DFT results

Crystal, Space group, System, Functional, Remark, Result
HfZrOsAu2 intermetallic, I4mm, -, DFT (r2SCAN), the magnetic order is undecided, net magnetization 0.03 μ_B/atom
FeSbO4, I41md, -, hybrid DFT (HSE06), -, net magnetization 0.00 μ_B/atom
MgV10Cu7 intermetallic, Amm2, -, DFT (r2SCAN), -, volume 13.1 Å^3/atom
SrPd2Sn intermetallic, P63/mmc, "(0001) surface plane, another cut", DFT (r2SCAN), -, surface energy σ 0.87 J m-2
lithium tin phosphide (LiSnP), P63mc, -, r2SCAN+rVV10, -, net magnetization 0.00 μ_B/atom
CsHf20C16Sb8, P-3m1, -, r2SCAN+rVV10, -, bulk modulus K 71 GPa
titanium oxide (Ti3O), P-31c, (0001) surface plane, r2SCAN+rVV10, -, surface energy σ 2.23 J m-2
SrMg2N2, P-3m1, -, hybrid DFT (HSE06), -, calculated bandgap energy 2.97 eV
zirconium niobium nitride (Zr2NbN3), I4/mmm, neutral V_N center, DFT (r2SCAN), -, change in net magnetic moment per vacancy 0.00 μB
zirconium nickel silicide (ZrNi4Si2), P42/mnm, "(201) surface plane, no spin", DFT (r2SCAN), -, work function 4.52 eV
beta-Ca2SiO4, P21/c, site: Ca2, "r2SCAN+U, at the excited state's structure", -, Ce³⁺ 5d level depth below the CBM 1.64 eV
potassium tantalum niobium oxide (K3TaNb2O9), P-3, -, "the study of doping limits (r2SCAN, against HSE06's band edges)", -, p-type doping limit above the VBM 1.35 eV
LuSiBO5, P21/c, -, hybrid DFT (HSE06), -, calculated direct band gap 6.94 eV
rubidium zinc chloride (Rb2ZnCl4), Pnma, (011) surface plane, r2SCAN+rVV10, -, surface energy σ 0.25 J m-2
Ti6Ru7Be intermetallic, R-3, (02-21) surface plane, DFT (r2SCAN), -, surface energy σ 2.91 J m-2
hafnium tantalum carbide (HfTa2C3), Immm, (103) surface plane, DFT (r2SCAN), -, work function 3.34 eV